transition-state theory on rev-vdW-DF2//r²SCAN+rVV10 (no better than guessing on published processes) predicts that the initial uptake of (2,4-dimethylpentadienyl)(ethylcyclopentadienyl)ruthenium after the inhibitor bis(dimethylamino)dimethylsilane (100 Pa; a full layer wherever it stays) on bare Ru(0001) vs. methylated a-SiO$_2$ as a SiOCH model (2.8 nm⁻² Si-CH$_3$, 1.4 nm⁻² OH) (partial pressure of the precursor: 10 Pa) (remark: this method missed its lab check on sticking probabilities; first steps on ideal surfaces, not a film's selectivity; one patch of a glass that a learned potential made; the slab may have a lower form; this approach missed its lab check on selectivity; uptake on Ru(0001) may be too high; uptake on SiOCH is rough) has a log10 of the uptake rate on Ru(0001) over that on SiOCH (150 °C) of 13.3, a log10 of the uptake rate on Ru(0001) over that on SiOCH (250 °C) of 9.8 and a log10 of the uptake rate on Ru(0001) over that on SiOCH (350 °C) of 8.0.